compound; space group; theory; calculated bandgap energy [eV]
Cl6 Li2 Ni1; P-31m, #162; DFT-HSE06; 1.43
Lu2 O5 Rb1 Sc1; C2/m, #12; G0W0 with spin-orbit coupling; 5.40